Calculated properties

r²SCAN+SOC run on HfRh6Si4 [P-6m2] finished: density of states within about 0.4 eV of the Fermi energy = 0.385 states/eV per atom
DFT-HSE06 run on intermetallic TaPd7 [C2/m], substitutional lithium impurity at the palladium site (LiPd) (next to 8 Pd and 4 Ta), sublattice concentration 1/28 finished: density of states within about 0.4 eV of the Fermi energy = 0.304 states/eV per atom
DFT-PBEsol run on NbPt2 [Immm], Bi substituting for Nb, 1 in 9 finished: density of states within about 0.4 eV of the Fermi energy = 0.591 states/eV per atom
vdW-DF2 run on intermetallic SrZn3Ga [I4mm] finished: density of states within about 0.4 eV of the Fermi energy = 0.442 states/eV per atom
DFT-r2SCAN run on WTiC2 [Pmm2], Zr substituting for Ti, 1 in 8 finished: density of states within about 0.4 eV of the Fermi energy = 0.663 states/eV per atom
r²SCAN+SOC run on intermetallic PtPdCu6 [P4/mmm], neutral missing platinum atom (VPt), periodic cell with 32 atoms finished: density of states within about 0.4 eV of the Fermi energy = 0.366 states/eV per atom
DFT-PBEsol run on Zr4IrGa [I422], neutral Zr-on-Ir antisite, 24-atom cell finished: density of states within about 0.4 eV of the Fermi energy = 1.051 states/eV per atom
SCAN+rVV10 run on intermetallic BaAgGa3 [I4mm], neutral missing barium atom (VBa), periodic cell with 25 atoms finished: density of states within about 0.4 eV of the Fermi energy = 0.426 states/eV per atom
optPBE-vdW run on Fe2CoSn3 [Cmmm] finished: density of states within about 0.4 eV of the Fermi energy = 1.041 states/eV per atom, electron spin polarization in an energy window around E_F = -44.58 %, maximum local spin moment = 1.693 μ_B
HSEsol run on Ru2NiCuAl2 [P4mm], neutral Al vacancy (14-fold site), 24-atom cell finished: density of states within about 0.4 eV of the Fermi energy = 0.653 states/eV per atom
r²SCAN+D3(BJ)-ATM run on intermetallic MoRh7 [Fm-3m] finished: density of states within about 0.4 eV of the Fermi energy = 1.092 states/eV per atom
DFT-HSE06 run on barium silver gold antimonide (Ba2AgAuSb2) [P-6m2], substitutional tin impurity at the antimony site (SnSb) (next to 3 Ag), sublattice concentration 1/8 finished: density of states within about 0.4 eV of the Fermi energy = 0.198 states/eV per atom